Simulation summary

We ran GGA-PBEsol on a substitutional gadolinium impurity at the titanium site in NiAs-type TiS (substituted fraction x = 1/18) and found that its DOS within ~0.4 eV of EF is 0.610 states/eV per atom, its spin polarization near the Fermi level is -2.19 %, its total spin magnetic moment of the cell is 7.043 μB and its maximum local spin moment is 6.833 μB.
We ran r²SCAN on monoclinic BaPtP2 (P2/m) and found that its DOS within ~0.4 eV of EF is 0.105 states/eV per atom.
We ran HSE12 on trigonal K3Ta2PbO9 (P-3m1) and found that its DOS within ~0.4 eV of EF is 0.358 states/eV per atom.
We ran HSEsol on a neutral Ca-on-Pt antisite (4-fold site) in Ca2RhPt3Si4 (P-4m2) (40-atom cell) and found that its DOS within ~0.4 eV of EF is 0.318 states/eV per atom.
We ran GGA-PBEsol on a substitutional gallium impurity at the indium site in monoclinic SrLa2InN (P2/m) (substituted fraction x = 1/6) and found that its DOS within ~0.4 eV of EF is 0.632 states/eV per atom.
When In6AsSb5 (P4mm) is calculated with HISS, the DOS within ~0.4 eV of EF is 0.333 states/eV per atom.
When a substitutional lutetium impurity at the tungsten site in orthorhombic WAlO4 (Cmmm) (substituted fraction x = 1/4) is calculated with DFT-LDA (remark: doubtful: the average over energy may be far from the value at the Fermi level itself, and can even change the other way), the DOS within ~0.4 eV of EF is 0.136 states/eV per atom.
When tetragonal MgLa2Rh3Ga4 (P-4m2) is calculated with GGA-PBEsol, the DOS within ~0.4 eV of EF is 0.694 states/eV per atom.
When a substitutional copper impurity at the zinc site in orthorhombic Ti3ZnN (Cmcm) (25% Cu-doped) is calculated with r²SCAN, the DOS within ~0.4 eV of EF is 0.668 states/eV per atom.
When a neutral iridium vacancy (5-fold site) in tetragonal La2Ir3NiP4 (P-4m2) (40-atom supercell) is calculated with optB88-vdW, the DOS within ~0.4 eV of EF is 0.498 states/eV per atom.
When a neutral Li interstitial in SnGe (Cm) (36-atom cell) is calculated with DFT-LDA, the DOS within ~0.4 eV of EF is 0.159 states/eV per atom.
We ran GGA-PBEsol on a neutral Mg interstitial in Mg3Y3PdCuAl (P3) (27-atom cell) and found that its DOS within ~0.4 eV of EF is 0.658 states/eV per atom.
When a substitutional silver impurity at the copper site (site 2 of 2) in orthorhombic Cu3Al (Pmmn) (substituted fraction x = 1/24) is calculated with HSE, the DOS within ~0.4 eV of EF is 0.255 states/eV per atom.
When rhombohedral Yb3Pd4 (R-3) is calculated with BEEF-vdW, the DOS within ~0.4 eV of EF is 0.354 states/eV per atom.
We ran r2SCAN+SOC on a substitutional lead impurity at the tantalum site in 1T-TaS2 (5.56% Pb-doped) (remark: doubtful: the cells may differ in a second way, such as a distortion that only some of them made, so their differences needn't come from the stated change) and found that its DOS within ~0.4 eV of EF is 0.372 states/eV per atom.
When a neutral boron vacancy in tetragonal CaRu2BGe2 (P4/mmm) (24-atom supercell) is calculated with BEEF-vdW, the DOS within ~0.4 eV of EF is 0.348 states/eV per atom.
We ran GGA-PBEsol on monoclinic Sc8C2N3 (C2/m) (remark: doubtful: the average over energy may be far from the value at the Fermi level itself, and can even change the other way) and found that its DOS within ~0.4 eV of EF is 0.555 states/eV per atom.
When tetragonal La2Pd2Bi (P4/mbm) is calculated with TASK, the DOS within ~0.4 eV of EF is 0.510 states/eV per atom.
When a neutral vanadium vacancy in trigonal UV2O6 (P-31m) (27-atom supercell) is calculated with HSE (remark: doubtful), the DOS within ~0.4 eV of EF is 0.056 states/eV per atom and the spin polarization near the Fermi level is 91.64 %.
When a substitutional silicon impurity at the carbon site (next to 6 Nb) in trigonal TaNb2MoC2 (P3m1) (substituted fraction x = 1/8) is calculated with r²SCAN, the DOS within ~0.4 eV of EF is 0.392 states/eV per atom.
When a neutral native nitrogen interstitial in monoclinic Y2ScZr3N6 (C2/m) (36-atom supercell) is calculated with HSE, the DOS within ~0.4 eV of EF is 0.206 states/eV per atom.
We ran r²SCAN on a substitutional indium impurity at the zinc site in cubic BaZn3P3 (Pm-3n) (substituted fraction x = 1/12) and found that its DOS within ~0.4 eV of EF is 0.135 states/eV per atom.
We ran r²SCAN on a substitutional yttrium impurity at the palladium site (next to 5 Pd and 5 Ti) in tetragonal Ti3Pd5 (P4/mmm) (substituted fraction x = 1/20) and found that its DOS within ~0.4 eV of EF is 0.737 states/eV per atom.
We ran optPBE-vdW on Y4ON (F222) and found that its DOS within ~0.4 eV of EF is 0.747 states/eV per atom.